When the (Si_Ga + Zn_Ga) complex in Ga1 N1 (ground-state structure at each charge state q) is calculated with DD-r²SCAN (remark: not checked against measurements), the lowest principal value of the force dipole tensor at defect charge q = 0 (positive when it dilates the crystal) is -5.4 eV, the P_2 (q = 0), elastic dipole tensor eigenvalue with P_1 ≤ P_2 ≤ P_3 (positive for expansion) is -5.1 eV and the P_1 in the 0 charge state (elastic dipole principal values ordered P_1 ≥ P_2 ≥ P_3, positive for dilatation of the crystal) is -4.2 eV.
When the (N_O + N_O) complex in rhombohedral perovskite LaAlO3 (ground-state structure at each charge state q) is calculated with DD-r²SCAN (remark: rough, as the host's stress is far from linear; the supercell may bias an open shell's anisotropy; not checked against measurements), the lowest eigenvalue of the elastic dipole tensor in charge state +2, with the Fermi level at the VBM (positive for lattice expansion) is 4.0 eV, the intermediate principal component of the defect elastic dipole in charge state +2, Fermi energy at the valence-band maximum, positive for a defect that expands the host is 16.2 eV and the highest principal component of the elastic dipole tensor, P_max (charge state +2, Fermi level at the valence band maximum, positive for expansion of the host) is 18.6 eV.
We ran DD-r²SCAN on the (Fe_Ga + S_O) complex in beta-Ga2O3 (ground-state structure at each charge state q) (remark: the supercell may bias an open shell's anisotropy; not checked against measurements) and found that its lowest principal value of the force dipole tensor at defect charge q = 0 (positive when it dilates the crystal) is 12.6 eV, its P_2 (q = 0), elastic dipole tensor eigenvalue with P_1 ≤ P_2 ≤ P_3 (positive for expansion) is 15.3 eV and its P_1 in the 0 charge state (elastic dipole principal values ordered P_1 ≥ P_2 ≥ P_3, positive for dilatation of the crystal) is 21.2 eV.
When the (C_O + Y_Al) complex in α-Al2O3 (ground-state structure at each charge state q) is calculated with HSE06 (remark: the supercell may bias an open shell's anisotropy; not checked against measurements), the lowest eigenvalue of the elastic dipole tensor in charge state -1, with the Fermi level at the VBM (positive for lattice expansion) is 20.2 eV, the intermediate principal component of the defect elastic dipole in charge state -1, Fermi energy at the valence-band maximum, positive for a defect that expands the host is 37.3 eV and the highest principal component of the elastic dipole tensor, P_max (charge state -1, Fermi level at the valence band maximum, positive for expansion of the host) is 40.7 eV.
When Ga on Si's site next to interstitial Cr in diamond cubic Si (space group Fd-3m) (in its lowest form at each charge) is calculated with HSE06, the lowest principal value of the force dipole tensor at defect charge q = 0 (positive when it dilates the crystal) is 6.6 eV, the P_2 (q = 0), elastic dipole tensor eigenvalue with P_1 ≤ P_2 ≤ P_3 (positive for expansion) is 6.6 eV and the P_1 in the 0 charge state (elastic dipole principal values ordered P_1 ≥ P_2 ≥ P_3, positive for dilatation of the crystal) is 7.5 eV.
When Sn on Hf's site next to interstitial N in monoclinic HfO2 (space group P21/c) (in its lowest form at each charge) is calculated with r2SCAN (remark: not checked against measurements), the lowest eigenvalue of the elastic dipole tensor in charge state -3, with the Fermi level at the VBM (positive for lattice expansion) is -1.2 eV, the intermediate principal component of the defect elastic dipole in charge state -3, Fermi energy at the valence-band maximum, positive for a defect that expands the host is 7.8 eV and the highest principal component of the elastic dipole tensor, P_max (charge state -3, Fermi level at the valence band maximum, positive for expansion of the host) is 22.4 eV.
We ran DD-r²SCAN on the (In_Ge + S_Ge) complex in Ge (ground-state structure at each charge state q) and found that its lowest eigenvalue of the elastic dipole tensor in charge state +1, with the Fermi level at the VBM (positive for lattice expansion) is 4.3 eV, its intermediate principal component of the defect elastic dipole in charge state +1, Fermi energy at the valence-band maximum, positive for a defect that expands the host is 5.8 eV and its highest principal component of the elastic dipole tensor, P_max (charge state +1, Fermi level at the valence band maximum, positive for expansion of the host) is 5.8 eV.
We ran r2SCAN on the (Mg_C + H_i) complex in C (space group Fd-3m) (ground-state structure at each charge state q) and found that its lowest principal value of the force dipole tensor at defect charge q = 0 (positive when it dilates the crystal) is 26.0 eV, its P_2 (q = 0), elastic dipole tensor eigenvalue with P_1 ≤ P_2 ≤ P_3 (positive for expansion) is 39.9 eV and its P_1 in the 0 charge state (elastic dipole principal values ordered P_1 ≥ P_2 ≥ P_3, positive for dilatation of the crystal) is 43.7 eV.
When Al on Zr's site next to F on O's site in HfZrO4 (space group Pc) (an ordered alloy, in its lowest form at each charge) is calculated with DD-r²SCAN (remark: not checked against measurements), the lowest eigenvalue of the elastic dipole tensor in charge state -2, with the Fermi level at the VBM (positive for lattice expansion) is -2.9 eV, the intermediate principal component of the defect elastic dipole in charge state -2, Fermi energy at the valence-band maximum, positive for a defect that expands the host is 3.8 eV and the highest principal component of the elastic dipole tensor, P_max (charge state -2, Fermi level at the valence band maximum, positive for expansion of the host) is 9.6 eV.
When the (Al_Si + P_Si) complex in hafnon (HfSiO4) (ground-state structure at each charge state q) is calculated with HSE06 (remark: the supercell may bias an open shell's anisotropy; not checked against measurements), the lowest eigenvalue of the elastic dipole tensor in charge state +1, with the Fermi level at the VBM (positive for lattice expansion) is 1.5 eV, the intermediate principal component of the defect elastic dipole in charge state +1, Fermi energy at the valence-band maximum, positive for a defect that expands the host is 6.0 eV and the highest principal component of the elastic dipole tensor, P_max (charge state +1, Fermi level at the valence band maximum, positive for expansion of the host) is 8.6 eV.
When the (N_C + N_i) complex in 4H-SiC (space group P63mc) (ground-state structure at each charge state q) is calculated with r2SCAN (remark: not checked against measurements), the lowest eigenvalue of the elastic dipole tensor in charge state +1, with the Fermi level at the VBM (positive for lattice expansion) is 2.6 eV, the intermediate principal component of the defect elastic dipole in charge state +1, Fermi energy at the valence-band maximum, positive for a defect that expands the host is 5.8 eV and the highest principal component of the elastic dipole tensor, P_max (charge state +1, Fermi level at the valence band maximum, positive for expansion of the host) is 27.6 eV.
We ran DD-r²SCAN on the (Hf_Al + N_i) complex in Al1 N1 (ground-state structure at each charge state q) (remark: not checked against measurements) and found that its lowest eigenvalue of the elastic dipole tensor in charge state +1, with the Fermi level at the VBM (positive for lattice expansion) is 20.2 eV, its intermediate principal component of the defect elastic dipole in charge state +1, Fermi energy at the valence-band maximum, positive for a defect that expands the host is 21.6 eV and its highest principal component of the elastic dipole tensor, P_max (charge state +1, Fermi level at the valence band maximum, positive for expansion of the host) is 31.0 eV.
We ran r2SCAN on Ni on Ga's site in zinc-blende GaP (space group F-43m) (in its lowest form at each charge) (remark: not checked against measurements) and found that its lowest eigenvalue of the elastic dipole tensor in charge state -1, with the Fermi level at the VBM (positive for lattice expansion) is -5.4 eV, its intermediate principal component of the defect elastic dipole in charge state -1, Fermi energy at the valence-band maximum, positive for a defect that expands the host is -5.4 eV and its highest principal component of the elastic dipole tensor, P_max (charge state -1, Fermi level at the valence band maximum, positive for expansion of the host) is -0.3 eV.
We ran DD-r²SCAN on the (Ag_Zn + V_Zn) complex in O1 Zn1 (ground-state structure at each charge state q) (remark: not checked against measurements) and found that its lowest eigenvalue of the elastic dipole tensor in charge state -1, with the Fermi level at the VBM (positive for lattice expansion) is -5.3 eV, its intermediate principal component of the defect elastic dipole in charge state -1, Fermi energy at the valence-band maximum, positive for a defect that expands the host is 3.3 eV and its highest principal component of the elastic dipole tensor, P_max (charge state -1, Fermi level at the valence band maximum, positive for expansion of the host) is 5.5 eV.